{"formula": "non-crystalline In-Zn oxide of metal composition In:Zn = 1:5", "case": "Zn atom (bonded to 4 O; 2.69 Å from the defect) at an O vacancy holding two H (charge +2; as one H on metal and a hydroxyl; the missing O was bonded to 2 In and 2 Zn; nearest metals Zn at 1.8 Å, In at 2.4 Å, In at 2.4 Å, Zn at 2.8 Å and Zn at 3.6 Å)", "xc": "LAK on r2SCAN geometries", "remark": "such values missed their lab check; a learned potential made the glass", "zinc-67 quadrupolar coupling C_Q [MHz]": -27.2}